DFT results

Formula & Symmetry & System & Theory & Remark & Result & measured \\
\hline
Ta2P3 & P-6m2 & on the lattice of Mo2P3 & HSE & - & lowest optical phonon at the zone centre (negative if imaginary) 118.9 cm⁻¹ & - \\
tetragonal Fe2MnNZn & P4/mmm & - & N12 & - & volume 10.2 Å³/atom & - \\
tetragonal Al2CO & P-4m2 & - & GGA-PBEsol & doubtful & mean electronic relative permittivity 5.687; long-wavelength refractive index (mean over directions) 2.385 & Al2CO (hexagonal, P63mc): refractive index 2.16 (at 589 nm, along c) \\
orthorhombic CuLa3Ni & Cmcm & - & MACE-MPA-0 (machine-learned potential) & - & formation energy -0.15 eV/atom & - \\
tetragonal AsCuIn2Te2 & I-4m2 & - & GGA-PBEsol & - & bulk modulus 52 GPa & - \\
tetragonal Al2GaLaPt & I4mm & - & r²SCAN & - & density of states within about 0.2 eV of the Fermi level 0.461 states/eV per atom; Drude plasma energy (mean over directions) 4.373 eV; Drude plasma energy (in the basal plane) 4.709 eV; Drude plasma energy (along c) 3.609 eV; resistivity times mean free path, ρλ (mean over directions) 15.29 10⁻¹⁶ Ω m²; resistivity times mean free path, ρλ (in the basal plane) 13.36 10⁻¹⁶ Ω m² & - \\
rhombohedral As2In7P5 & R3m & - & r²SCAN & - & lowest optical phonon at the zone centre (negative if imaginary) 28.92 cm⁻¹ & - \\
cubic Ag7P & Fm-3m & - & PET-MAD-S 1.6 (machine-learned potential) & - & bulk modulus 87 GPa & - \\
tetragonal AuTa & P4/nmm & - & MACE-MPA-0 (machine-learned potential) & - & volume 17.9 Å³/atom & - \\
tetragonal Mo2NTi & P4/nmm & - & PET-OMAD-S (machine-learned potential) & - & bulk modulus 252 GPa & - \\
Cd4HgS2Se3 & R3m & - & PET-OMAD-S (machine-learned potential) & - & formation energy -0.51 eV/atom & - \\
Ni8Sn & I4/mmm & - & PET-OMat-S (machine-learned potential) & - & lowest optical phonon at the zone centre (negative if imaginary) 132.3 cm⁻¹ & - \\